{"formula": "Ge₀.₁₂As₀.₂₄Se₀.₆₄ glass", "xc": "DFT-HSE06", "remark": "a learned potential made the glass", "calculated gap without tail states [eV]": 2.29}